DFT results

ScIrCo$_4$ (F$\bar{4}$3m, no. 216)
functional: r2SCAN meta-GGA
remark: without LO-TO splitting
highest phonon wavenumber at q = 0 (without LO–TO splitting): 335 cm⁻¹